Simulation summary

Q: What does r2SCAN+SOC give for Pb substituting for Al (10-fold site) in Hf2TiRh2NiAl3 (space group Amm2) (1 in 9)?
A: The mean density of states in a window of roughly ±0.4 eV centred on EF is 0.410 states/eV per atom.

Q: What does PBEsol+D3(BJ) give for CdHg3Mg2O6 (space group P1)?
A: The ΔEf is -1.3 eV atom⁻¹.

Q: What does HSE06 give for a neutral missing Si atom (V_{Si}) in rhombohedral Ti5Si (space group #155) (24-atom cell, Ti-rich) (remark: doubtful: it includes the strain energy of another functional's geometry)?
A: The ΔEf is 2.7 eV.

Q: What does PBEsol give for a neutral missing S atom (V_{S}) (site 1 of 3) in rhombohedral TiSn3S7Se (space group #160) (24-atom cell, from the pure elements)?
A: The ΔEf is 1.0 eV.

Q: What does SevenNet-0 (machine-learned potential) give for monoclinic Ca3Ga4Al2 (space group #12)?
A: The ΔEf is -0.5 eV atom⁻¹.

Task: estimate the BEEF-vdW result for As substituting for Se (site 2 of 3) in Pt5Se6Te4 (space group P-1) (1 in 12) (remark: doubtful: it includes the strain energy of another functional's geometry).
Answer: substitution energy E_sub 0.1 eV

Task: estimate the r2SCAN result for cubic Ti3MnCo4 (space group #229).
Answer: ΔEf -0.4 eV atom⁻¹

Q: What does HSE06 give for a Ru-on-Si substitution (Ru_{Si}) in hexagonal Co3Si (space group #194) (1 in 6)?
A: The substitution energy E_sub is 3.1 eV.

Q: What does SCAN+rVV10 give for a neutral native Au interstitial (Au_{i}) in tetragonal Au2InAl3 (space group #115) (24-atom cell, from the pure elements) (remark: doubtful: it includes the strain energy of another functional's geometry)?
A: The ΔEf is 0.7 eV.

Q: What does HSE06 give for monoclinic Ca4Al3GaAs4O4 (space group #8)?
A: The density is 3.739 g/cm^3, the mean nearest-neighbor separation is 2.086 Å, the a is 23.75 Å, the cell parameter along the b axis is 3.899 Å, the c-axis length is 6.751 Å and the β angle of the conventional unit cell is 106.5 deg.

Task: estimate the LDA result for a Hf-on-Ca substitution (Hf_{Ca}) in grossite CaAl4O7 (1 in 4) (remark: doubtful).
Answer: total spin moment per cell 0.449 Bohr magnetons and maximum spin magnetic moment on a single atom 0.382 Bohr magnetons

Task: estimate the vdW-DF3-opt2 result for the (11-20) face of rhombohedral Cd2Zn2Se3Te (space group #160) (10.5 Å film).
Answer: ionisation energy 5.6 eV

Task: estimate the r2SCAN+D3(BJ) result for rhombohedral NpO2F2 (space group #166).
Answer: maximum spin magnetic moment on a single atom 0.790 Bohr magnetons

Q: What does HSE06 give for the (010) surface of CoCu7 (space group P21/m) (5.0 Å film)?
A: The calculated band gap is 0.0 eV.

Task: estimate the r2SCAN result for the (010) face of monoclinic Ti2VN3 (space group #11) (4.4 Å film) (remark: doubtful: it includes the strain energy of another functional's geometry).
Answer: γ_surf 2.9 J/m2

Task: estimate the HSE12 result for Fe substituting for Pd (site 2 of 2) in PtPd3Te8 (space group P-3m1) (1 in 9).
Answer: mean density of states in a window of roughly ±0.4 eV centred on EF 0.273 states/eV per atom